Computed values

According to vdW-DF, PtSn3S8 (space group R-3m, No. 166) ((0001) in-plane biaxial strain of +0.8%) has a computed smallest direct gap of 0.946 eV.
At the HSE06@PBE level, ZnHfP2 (space group R3m) (at 1 GPa) shows a computed smallest direct gap of 2.406 eV.